| Compound | Symmetry | Theory | Remark | Result |
|---|---|---|---|---|
| Ge3 Se1 Te2 | Cmc2_1 | r2SCAN+rVV10 | - | cell volume per atom 28 A^3/atom |
| Dy1 Ni4 Th1 | Pmmm | DFT (r2SCAN) | 4f moments left out; the magnetic order is undecided | magnetic moment 0.0 μB per atom |
| Al6 Na2 Zn11 | R-3m | DFT (PBEsol) | - | cell volume per atom 16 A^3/atom |
| monoclinic V6C5 | C2/m | DFT (r2SCAN) | - | E_form -0.7 eV atom⁻¹ |